DFT results

The recoil ejection of Cl from the surface of rearranged form of bare monoclinic HfO2(001), then modified (O replaced by 2 Cl: 2.8 per nm²) (kick along the outward normal to the Cl atom, which has 3 Cl-Hf bonds to the surface and lies 2.26 Å below the highest atom, 1.06 nm² cell at 0 K) was studied in RPBE on r2SCAN geometries (remark: not checked against measurements), where its energy cost of removing a neutral chlorine atom with all atomic positions fixed equals 5.05 eV.